crystal; system; theory; remark; result
Pd_6 adsorbed on F-covered α-cristobalite SiO2(101) (4.9 F/nm²); most favorable adsorption geometry found, cluster unreacted with the surface; rev-vdW-DF2; "the same calculation in r2SCAN+rVV10 missed its lab check; an atom lies within the surface"; "binding energy per atom against isolated adatoms (positive if bound) 1.48 eV; energy to detach one atom as an isolated adatom 2.13 eV"
Bi_4 cluster on hydroxylated α-Al2O3(0001) with 15.3 bridging OH groups per nm²; most favorable adsorption geometry found, cluster unreacted with the surface; HSE06+D3(BJ)//r²SCAN+rVV10; the same calculation in r2SCAN+rVV10 missed its lab check; "binding energy per atom against isolated adatoms (positive if bound) 1.85 eV; binding energy per atom against free atoms (positive if bound) 2.35 eV; energy to split into adsorbed clusters of 2 and 2 atoms 2.94 eV"
a 5-atom Rh cluster on Si(111), with one CH3 on each top Si atom; lowest form found, unreacted with the surface; r²SCAN+rVV10; "this method missed its lab check; may include a change of the surface itself; an atom lies within the surface; the lowest form lies wholly beneath the top layer; a much lower form may have been missed; the flat form isn't level"; "binding energy per atom against isolated adatoms (positive if bound) 0.90 eV; energy to detach one atom as an isolated adatom 1.08 eV"
a 5-atom Rh cluster on hydroxylated monoclinic HfO2(-111), with 2.3 terminal OH and 2.3 bridging OH per nm²; lowest form found, unreacted with the surface; r²SCAN+rVV10; "this method missed its lab check; may include a change of the surface itself"; binding energy per atom against isolated adatoms (positive if bound) 0.76 eV
Ta_2 cluster on the clean TaC(100) surface; most favorable adsorption geometry found, cluster unreacted with the surface; RPBE; "the same calculation in r2SCAN+rVV10 missed its lab check; the intact adatom is only metastable"; "binding energy per atom against isolated adatoms (positive if bound) 0.97 eV; energy to detach one atom as an isolated adatom 1.94 eV"
1T-HfS2-monolayer-supported Sb5 cluster; most favorable adsorption geometry found, cluster unreacted with the surface; rev-vdW-DF2; the same calculation in r2SCAN+rVV10 missed its lab check; "binding energy per atom against isolated adatoms (positive if bound) 1.75 eV; energy to detach one atom as an isolated adatom 1.65 eV; binding energy per atom against free atoms (positive if bound) 2.53 eV; energy to split into adsorbed clusters of 3 and 2 atoms 2.01 eV"
Bi3 cluster adsorbed on monolayer MoTe2; most favorable adsorption geometry found, cluster unreacted with the surface; GGA-PBEsol; the same calculation in r2SCAN+rVV10 missed its lab check; "binding energy per atom against isolated adatoms (positive if bound) 1.61 eV; energy to detach one atom as an isolated adatom 2.35 eV; binding energy per atom against free atoms (positive if bound) 2.07 eV"
Ag_4 adsorbed on pristine rutile TiO2(110); most favorable adsorption geometry found, cluster unreacted with the surface; GGA-PBEsol; "the same calculation in r2SCAN+rVV10 missed its lab check; depends on the slab's thickness"; "binding energy per atom against isolated adatoms (positive if bound) 0.90 eV; energy to detach one atom as an isolated adatom 0.73 eV; energy per atom relative to the bulk metal 1.25 eV; binding energy per atom against free atoms (positive if bound) 1.83 eV; energy to split into adsorbed clusters of 2 and 2 atoms 0.59 eV"
1T-PtSe2-monolayer-supported Nb3 cluster; most favorable adsorption geometry found, cluster unreacted with the surface; rev-vdW-DF2; "the same calculation in r2SCAN+rVV10 missed its lab check; an atom lies within the surface; includes the cost of undoing the adatoms' reaction with the surface; includes a reaction with the surface; rests on an intact structure that is metastable against reacting with the surface"; binding energy per atom against isolated adatoms (positive if bound) -1.57 eV
W_4 cluster on the clean RuAl(110) surface; most favorable adsorption geometry found, cluster unreacted with the surface; RPBE; the same calculation in r2SCAN+rVV10 missed its lab check; "binding energy per atom against isolated adatoms (positive if bound) 0.34 eV; energy to detach one atom as an isolated adatom 0.63 eV; energy per atom relative to the bulk metal 1.61 eV; binding energy per atom against free atoms (positive if bound) 6.05 eV; energy to split into adsorbed clusters of 2 and 2 atoms 0.58 eV"
cluster of 3 Pd atoms on W(110) precovered with 0.5 ML of O at threefold sites in a (2×1) pattern; most favorable adsorption geometry found, cluster unreacted with the surface; r²SCAN+rVV10; "this method missed its lab check; rests on an intact structure that is metastable against reacting with the surface"; "binding energy per atom against isolated adatoms (positive if bound) 0.13 eV; energy to detach one atom as an isolated adatom 0.26 eV; binding energy per atom against free atoms (positive if bound) 4.36 eV"
Sb_5 cluster on the clean wurtzite ZnO(10-10) surface; most favorable adsorption geometry found, cluster unreacted with the surface; r²SCAN+rVV10; this method missed its lab check; "binding energy per atom against isolated adatoms (positive if bound) 0.91 eV; energy to detach one atom as an isolated adatom 0.66 eV; binding energy per atom against free atoms (positive if bound) 2.71 eV; energy to split into adsorbed clusters of 3 and 2 atoms 0.49 eV"